With PBE+D3(BJ), we obtain for Cd₂PCl (space group P3m1) a heat of formation of -0.34 eV atom⁻¹.

With PET-OMAD-S (machine-learned potential), we obtain for HfTiNbN₃ (space group P-3m1) a heat of formation of -1.68 eV atom⁻¹.

With RPBE, we obtain for Sr₂FeBiO₆ (space group Fm-3m) (remark: not the ground state; doubtful: it includes the strain energy of another functional's geometry) a heat of formation of -1.72 eV atom⁻¹.

Calculations on ilmenite CdSnO3 (space group R-3) with PBE+D3 (remark: doubtful: it includes the strain energy of another functional's geometry) yield a heat of formation of -1.42 eV atom⁻¹.

Calculations on NbWSe₄ (space group P-3m1) with optB88-vdW (remark: doubtful: it includes the strain energy of another functional's geometry) yield a heat of formation of -0.67 eV atom⁻¹.

With DFT-PBEsol, we obtain for AlB2-type BaGa₂ (space group P6/mmm) a heat of formation of -0.48 eV atom⁻¹.

With SevenNet-0 (machine-learned potential), we obtain for MgCd₃Se₂Te₂ (space group P3m1) a heat of formation of -0.68 eV atom⁻¹.

With SevenNet-0 (machine-learned potential), we obtain for MgZnO2 (space group Pm) a heat of formation of -2.07 eV atom⁻¹.

Calculations on TaNb₅N₆ (space group P-6m2) with MACE-MPA-0 (machine-learned potential) yield a heat of formation of -1.10 eV atom⁻¹.

With DFT (LDA), we obtain for PtNi₃Si₄ (space group Pm) (remark: doubtful: it includes the strain energy of another functional's geometry) a heat of formation of -0.61 eV atom⁻¹.

With rev-vdW-DF2, we obtain for Re₂SSeTe₂ (space group P3m1) a heat of formation of 0.01 eV atom⁻¹.

With DFT-PBEsol, we obtain for CaPbSn₂O₆ (space group P4/mmm) a heat of formation of -1.83 eV atom⁻¹.

With DFT (LDA), we obtain for Mg₃SiGe₂N₆ (space group P31m) (P31m chemical order, 33% hetero-pairs) (remark: doubtful: it includes the strain energy of another functional's geometry) a heat of formation of -0.83 eV atom⁻¹.

Calculations on FeCoC2O6 (space group R-3) with DFT-PBEsol (remark: doubtful: it includes the strain energy of another functional's geometry) yield a heat of formation of -1.18 eV atom⁻¹.

With DFT-PBEsol, we obtain for Mg₂Cd₃O₅ (space group Imm2) a heat of formation of -1.68 eV atom⁻¹.

With DFT-PBE, we obtain for TiSi₄C₅ (space group R3m) a heat of formation of -0.20 eV atom⁻¹.

With DFT-PBE, we obtain for Ta₄Ni₂C (space group Fd-3m) a heat of formation of -0.43 eV atom⁻¹.

With DFT-PBE, we obtain for MgCd₄Se₅ (space group I-4m2) (remark: doubtful: it includes the strain energy of another functional's geometry) a heat of formation of -0.73 eV atom⁻¹.

Calculations on CuMnV₂Te₇ (space group C2) with DFT-PBE (remark: doubtful: it includes the strain energy of another functional's geometry) yield a heat of formation of 0.02 eV atom⁻¹.

With PBE+D3, we obtain for InGaO₂ (space group R3m) a heat of formation of -1.21 eV atom⁻¹.

With DFT-PBE, we obtain for Ba₂Ag₂CS (space group P-6m2) (remark: doubtful: it includes the strain energy of another functional's geometry) a heat of formation of -0.07 eV atom⁻¹.

With PET-OMAD-S (machine-learned potential), we obtain for CdCu₃S₂Se₂ (space group P3m1) a heat of formation of -0.21 eV atom⁻¹.

Calculations on Ni₅Te₈ (space group C2/m) with DFT (LDA) (remark: doubtful: it includes the strain energy of another functional's geometry) yield a heat of formation of -0.19 eV atom⁻¹.

With DFT-PBEsol, we obtain for Mn₂FeO₃ (space group P-3m1) (remark: doubtful) a heat of formation of -1.11 eV atom⁻¹.